At the PET-OMat-S (machine-learned potential) level, Co4MgCaO8 (space group Amm2) shows a shear modulus (VRH average) of 80.99 GPa, a Hill Young's modulus EH of 209.4 GPa, a maximum zone-centre vibrational frequency of the computational cell of 601.5 cm-1, a νH of 0.293, a longitudinal sound velocity vl (polycrystalline) of 7.102 km/s and a vt (polycrystal) of 3.846 km/s.